Calculated properties

When W2MoSe4S2 [P3m1] is calculated with r2SCAN+rVV10, the formation energy per atom is -0.7 eV per atom.
When KLaSiS4 [P21/m] is calculated with r2SCAN+rVV10 (remark: has imaginary modes), the most negative phonon frequency is -35 1/cm, the max. phonon frequency is 596 1/cm and the highest LO phonon frequency at Γ is 596 1/cm.
We ran r2SCAN on MgSn(AsO4)2 [C2/m] (temperature: 300 K) and found that its cutoff frequency for 50% of the phonon heat transport in 100 nm grains is 94 1/cm and its cutoff frequency for 90% of the phonon heat transport in 100 nm grains is 243 1/cm.
When AsPS3 [Ima2] is calculated with HSE06, the high-frequency dielectric constant ε∞ is 4.68, the refraction index is 2.16, the n_max − n_min is 0.517, the normal-incidence reflectance below the band gap is 0.135 and the optical polarizability is 17.9 Å³ per formula unit.